Computed values

compound & space group & case & functional & result \\
\hline
La2NiGaSi2 & Imm2 & - & DFT (r2SCAN) & calculated E$_g$ 0.0 eV \\
(11$\bar{2}$0) BaGa surface & P6$_3$/mmc, hexagonal & t$_{film}$ = 11.2 Å & DFT (r2SCAN) & workfunction 2.7 eV \\